Calculated properties

Calculations on Ga2CO (space group P-4m2, No. 115) with PBEsol yield a Debye characteristic temperature from elastic data of 556.7 K.